r²SCAN+rVV10 predicts that PdK$_{2}$H$_{4}$ [I4/mmm] has a pressure coefficient of the mean refractive index of 22.73 10⁻³ per GPa, a max. stress optical coefficient (SOC) of 9.8 per TPa, a largest longitudinal-mode acousto-optic figure of merit of 10.24 10⁻¹⁵ s³/kg and a maximum n⁷p²/(ρv) for Brillouin scattering of 140.4 10⁻⁹ m² s/kg.

r²SCAN gives Ba2MgMoO6 [Fm-3m] a pressure coefficient of the mean refractive index of 2.30 10⁻³ per GPa, a max. stress optical coefficient (SOC) of 1.34 per TPa, a largest longitudinal-mode acousto-optic figure of merit of 0.49 10⁻¹⁵ s³/kg and a maximum n⁷p²/(ρv) for Brillouin scattering of 28.7 10⁻⁹ m² s/kg.

r²SCAN+rVV10 gives Ca$_{2}$IBrF$_{2}$ [P4mm] a pressure coefficient of the mean refractive index of 28.84 10⁻³ per GPa, a max. stress optical coefficient (SOC) of 15.3 per TPa, a largest longitudinal-mode acousto-optic figure of merit of 54.95 10⁻¹⁵ s³/kg and a maximum n⁷p²/(ρv) for Brillouin scattering of 300.6 10⁻⁹ m² s/kg.

r²SCAN+rVV10 predicts that Cs2HgI2F2 [I4/mmm] has a pressure coefficient of the mean refractive index of 40.96 10⁻³ per GPa, a largest longitudinal-mode acousto-optic figure of merit of 109.3 10⁻¹⁵ s³/kg and a maximum n⁷p²/(ρv) for Brillouin scattering of 533.5 10⁻⁹ m² s/kg.

r²SCAN+rVV10 gives RaHI [P4/nmm] a pressure coefficient of the mean refractive index of 25.07 10⁻³ per GPa, a max. stress optical coefficient (SOC) of 10.76 per TPa and a largest longitudinal-mode acousto-optic figure of merit of 35.7 10⁻¹⁵ s³/kg.

r²SCAN+rVV10 gives KI$_{5}$O$_{13}$ [P1] a pressure coefficient of the mean refractive index of 49.14 10⁻³ per GPa, a max. stress optical coefficient (SOC) of 35.05 per TPa, a largest longitudinal-mode acousto-optic figure of merit of 96.2 10⁻¹⁵ s³/kg and a maximum n⁷p²/(ρv) for Brillouin scattering of 1291 10⁻⁹ m² s/kg.

r²SCAN+rVV10 predicts that Cd$_{2}$P$_{3}$Cl [C2/c] has a pressure coefficient of the mean refractive index of 13.26 10⁻³ per GPa, a max. stress optical coefficient (SOC) of 30.1 per TPa, a largest longitudinal-mode acousto-optic figure of merit of 21.26 10⁻¹⁵ s³/kg and a maximum n⁷p²/(ρv) for Brillouin scattering of 1030.2 10⁻⁹ m² s/kg.

r²SCAN+rVV10 gives chalcopyrite magnesium silicon phosphide a pressure coefficient of the mean refractive index of -0.26 10⁻³ per GPa, a max. stress optical coefficient (SOC) of 29.9 per TPa, a largest longitudinal-mode acousto-optic figure of merit of 2.58 10⁻¹⁵ s³/kg and a maximum n⁷p²/(ρv) for Brillouin scattering of 111.7 10⁻⁹ m² s/kg.

r²SCAN+rVV10 predicts that LuAgS$_{2}$ [R-3m] has a pressure coefficient of the mean refractive index of 14.32 10⁻³ per GPa, a max. stress optical coefficient (SOC) of 109.2 per TPa and a largest longitudinal-mode acousto-optic figure of merit of 56.42 10⁻¹⁵ s³/kg.

r²SCAN+rVV10 predicts that AgCs$_{3}$O [P6$_{3}$/mmc] has a pressure coefficient of the mean refractive index of 86.09 10⁻³ per GPa, a max. stress optical coefficient (SOC) of 20.36 per TPa, a largest longitudinal-mode acousto-optic figure of merit of 137.96 10⁻¹⁵ s³/kg and a maximum n⁷p²/(ρv) for Brillouin scattering of 1164 10⁻⁹ m² s/kg.

r²SCAN+rVV10 gives PdNa$_{2}$H$_{4}$ [I4/mmm] a pressure coefficient of the mean refractive index of 20.80 10⁻³ per GPa, a max. stress optical coefficient (SOC) of 18.8 per TPa, a largest longitudinal-mode acousto-optic figure of merit of 12.18 10⁻¹⁵ s³/kg and a maximum n⁷p²/(ρv) for Brillouin scattering of 280.5 10⁻⁹ m² s/kg.

r²SCAN+rVV10 gives Ti$_{16}$SrBa$_{15}$O$_{48}$ [R3m] a pressure coefficient of the mean refractive index of 13.44 10⁻³ per GPa, a max. stress optical coefficient (SOC) of 80.11 per TPa, a largest longitudinal-mode acousto-optic figure of merit of 31.59 10⁻¹⁵ s³/kg and a maximum n⁷p²/(ρv) for Brillouin scattering of 1311 10⁻⁹ m² s/kg.

r²SCAN gives AlRb$_{2}$BO$_{4}$ [F-43m] a pressure coefficient of the mean refractive index of 1.28 10⁻³ per GPa, a max. stress optical coefficient (SOC) of 1.59 per TPa, a largest longitudinal-mode acousto-optic figure of merit of 0.16 10⁻¹⁵ s³/kg and a maximum n⁷p²/(ρv) for Brillouin scattering of 15.1 10⁻⁹ m² s/kg.

r²SCAN+rVV10 gives bismuth phosphate [P3$_{2}$21] a pressure coefficient of the mean refractive index of 5.35 10⁻³ per GPa, a max. stress optical coefficient (SOC) of 3.8 per TPa, a largest longitudinal-mode acousto-optic figure of merit of 1.47 10⁻¹⁵ s³/kg and a maximum n⁷p²/(ρv) for Brillouin scattering of 87.6 10⁻⁹ m² s/kg.

r²SCAN+rVV10 predicts that rubidium dibromoiodide [R-3m] has a pressure coefficient of the mean refractive index of 57.47 10⁻³ per GPa, a max. stress optical coefficient (SOC) of 37.41 per TPa, a largest longitudinal-mode acousto-optic figure of merit of 140.48 10⁻¹⁵ s³/kg and a maximum n⁷p²/(ρv) for Brillouin scattering of 1441 10⁻⁹ m² s/kg.

r²SCAN+rVV10 gives Au$_{3}$CsS$_{2}$ [P-3m1] a pressure coefficient of the mean refractive index of 95.66 10⁻³ per GPa, a max. stress optical coefficient (SOC) of 121.9 per TPa, a largest longitudinal-mode acousto-optic figure of merit of 626.9 10⁻¹⁵ s³/kg and a maximum n⁷p²/(ρv) for Brillouin scattering of 2347.4 10⁻⁹ m² s/kg.

r²SCAN gives SrZnGeSe4 [I222] a pressure coefficient of the mean refractive index of 37.00 10⁻³ per GPa, a max. stress optical coefficient (SOC) of 23.95 per TPa, a largest longitudinal-mode acousto-optic figure of merit of 65.9 10⁻¹⁵ s³/kg and a maximum n⁷p²/(ρv) for Brillouin scattering of 1596.6 10⁻⁹ m² s/kg.

r²SCAN predicts that Na6MgCH4Cl8 [F-43m] has a pressure coefficient of the mean refractive index of 12.30 10⁻³ per GPa, a max. stress optical coefficient (SOC) of 2.78 per TPa, a largest longitudinal-mode acousto-optic figure of merit of 2.71 10⁻¹⁵ s³/kg and a maximum n⁷p²/(ρv) for Brillouin scattering of 77.0 10⁻⁹ m² s/kg.

r²SCAN+rVV10 gives Ba$_{5}$H$_{2}$O$_{2}$I$_{4}$ [Cmcm] a pressure coefficient of the mean refractive index of 28.73 10⁻³ per GPa, a max. stress optical coefficient (SOC) of 10.41 per TPa, a largest longitudinal-mode acousto-optic figure of merit of 37.1 10⁻¹⁵ s³/kg and a maximum n⁷p²/(ρv) for Brillouin scattering of 448.1 10⁻⁹ m² s/kg.

r²SCAN gives Al$_{2}$HgS$_{4}$ [Fd-3m] a pressure coefficient of the mean refractive index of -4.74 10⁻³ per GPa, a max. stress optical coefficient (SOC) of 32.51 per TPa, a largest longitudinal-mode acousto-optic figure of merit of 9.85 10⁻¹⁵ s³/kg and a maximum n⁷p²/(ρv) for Brillouin scattering of 15.7 10⁻⁹ m² s/kg.

r²SCAN+rVV10 predicts that SnMgK$_{2}$I$_{6}$ [R3] has a pressure coefficient of the mean refractive index of 41.97 10⁻³ per GPa, a max. stress optical coefficient (SOC) of 54.28 per TPa, a largest longitudinal-mode acousto-optic figure of merit of 83.7 10⁻¹⁵ s³/kg and a maximum n⁷p²/(ρv) for Brillouin scattering of 561.5 10⁻⁹ m² s/kg.

r²SCAN+rVV10 gives AlKTe$_{2}$ [I4/mcm] a pressure coefficient of the mean refractive index of 46.09 10⁻³ per GPa, a max. stress optical coefficient (SOC) of 32.11 per TPa, a largest longitudinal-mode acousto-optic figure of merit of 69.6 10⁻¹⁵ s³/kg and a maximum n⁷p²/(ρv) for Brillouin scattering of 1365.8 10⁻⁹ m² s/kg.

r²SCAN+rVV10 gives CsBaSb [Pnma] a pressure coefficient of the mean refractive index of 33.15 10⁻³ per GPa, a max. stress optical coefficient (SOC) of 43.98 per TPa, a largest longitudinal-mode acousto-optic figure of merit of 74.1 10⁻¹⁵ s³/kg and a maximum n⁷p²/(ρv) for Brillouin scattering of 512.9 10⁻⁹ m² s/kg.

r²SCAN+rVV10 predicts that Na3ScCl6 [P2_1/c] has a pressure coefficient of the mean refractive index of 17.43 10⁻³ per GPa, a max. stress optical coefficient (SOC) of 6.4 per TPa, a largest longitudinal-mode acousto-optic figure of merit of 8.34 10⁻¹⁵ s³/kg and a maximum n⁷p²/(ρv) for Brillouin scattering of 211.4 10⁻⁹ m² s/kg.

r²SCAN gives AlCsSe$_{2}$ [C2/c] a pressure coefficient of the mean refractive index of 54.97 10⁻³ per GPa, a max. stress optical coefficient (SOC) of 35.09 per TPa and a largest longitudinal-mode acousto-optic figure of merit of 82.2 10⁻¹⁵ s³/kg.

r²SCAN+rVV10 predicts that germylrubidium [Cm] has a pressure coefficient of the mean refractive index of 71.88 10⁻³ per GPa, a largest longitudinal-mode acousto-optic figure of merit of 180.49 10⁻¹⁵ s³/kg and a maximum n⁷p²/(ρv) for Brillouin scattering of 833.2 10⁻⁹ m² s/kg.

r²SCAN predicts that RbHTe [P6$_{3}$mc] has a pressure coefficient of the mean refractive index of 57.87 10⁻³ per GPa, a max. stress optical coefficient (SOC) of 22.94 per TPa and a largest longitudinal-mode acousto-optic figure of merit of 61.9 10⁻¹⁵ s³/kg.

r²SCAN+rVV10 predicts that LiGeBr$_{3}$ [P1] has a pressure coefficient of the mean refractive index of 157.88 10⁻³ per GPa, a max. stress optical coefficient (SOC) of 215.8 per TPa, a largest longitudinal-mode acousto-optic figure of merit of 2226.3 10⁻¹⁵ s³/kg and a maximum n⁷p²/(ρv) for Brillouin scattering of 10205.1 10⁻⁹ m² s/kg.

r²SCAN+rVV10 predicts that LaKTe$_{2}$ [R-3m] has a pressure coefficient of the mean refractive index of 29.41 10⁻³ per GPa, a max. stress optical coefficient (SOC) of 16.1 per TPa, a largest longitudinal-mode acousto-optic figure of merit of 31.76 10⁻¹⁵ s³/kg and a maximum n⁷p²/(ρv) for Brillouin scattering of 641.5 10⁻⁹ m² s/kg.

r²SCAN+rVV10 predicts that cubic Rb2TiF6 [Fm-3m] has a pressure coefficient of the mean refractive index of 17.72 10⁻³ per GPa, a max. stress optical coefficient (SOC) of 0.51 per TPa, a largest longitudinal-mode acousto-optic figure of merit of 6.54 10⁻¹⁵ s³/kg and a maximum n⁷p²/(ρv) for Brillouin scattering of 86.0 10⁻⁹ m² s/kg.

r²SCAN+rVV10 gives RbAg3S2 [P-3m1] a pressure coefficient of the mean refractive index of 106.85 10⁻³ per GPa, a max. stress optical coefficient (SOC) of 171.5 per TPa, a largest longitudinal-mode acousto-optic figure of merit of 810.02 10⁻¹⁵ s³/kg and a maximum n⁷p²/(ρv) for Brillouin scattering of 1407.1 10⁻⁹ m² s/kg.

r²SCAN gives AuCs$_{3}$I$_{2}$ [P-3m1] a pressure coefficient of the mean refractive index of 60.79 10⁻³ per GPa, a max. stress optical coefficient (SOC) of 45 per TPa and a largest longitudinal-mode acousto-optic figure of merit of 87.6 10⁻¹⁵ s³/kg.